According to r2SCAN with half a core hole, an O atom (of a hydroxyl; neighbours In at 2.17 Å (which has 6 O), In at 2.19 Å (6 O), In at 2.24 Å (6 O); H at 1.013 Å; 1.01 Å from the defect) at interstitial H (charge +1; as a hydroxyl; nearest metals In at 2.4 Å, In at 2.6 Å, In at 2.7 Å, In at 2.7 Å and Ga at 2.9 Å) in amorphous oxide of In and Ga in the atomic ratio 2:1 (broadening of 1 eV, energy axis shifted so the ZnO peak matches experiment) (remark: such values missed their lab check; a learned potential made the glass) has an oxygen K-edge photoabsorption onset (defined by σ reaching 0.25 Mb) of 533.19 eV, a center of mass of the O K-edge XAS spectrum between 528 and 548 eV of 540.18 eV, an O K-edge NEXAFS peak position (1st of 4) of 534.6 eV, an O K-edge XAS peak position (peak 2 of 4) of 538.2 eV, an oxygen K-edge NEXAFS peak position (3rd peak out of 4) of 541.8 eV and an O K-edge XAS peak position (4th of 4 peaks) of 546.5 eV.